Simulation summary

According to r2SCAN+rVV10, monoclinic C₁₃H₁₃N₃O [Pc, #7] has an E_form of -0.12 eV atom⁻¹. At the r²SCAN level, Cu2GaSbS4 [Pmn21] shows a ρ_calc of 4.47 g/cm3.